formula  symmetry  functional  incompressibility [GPa]
NH4In8(PH4)I10  No. 81  r²SCAN+rVV10  15
HfTi4N5  I4/mmm  r2SCAN  284
AlB2-type LuB2  -  r2SCAN  183
PbZr2SnSe6  No. 148  r2SCAN  35
Hf2CBi  No. 166  r2SCAN  131
Cu2MnTi2O8  No. 5  r²SCAN+U  145
KHf2Pt2BiSb2  No. 156  r2SCAN  58
Pb5SeS4  No. 87  r2SCAN  56
Lu2MgO4  Fd-3m  r2SCAN  136
La2AcTaNb2O12  No. 9  r2SCAN  131
RbB2AsO6  I-42d  r2SCAN  80
RuBeSi  I4mm  r2SCAN  229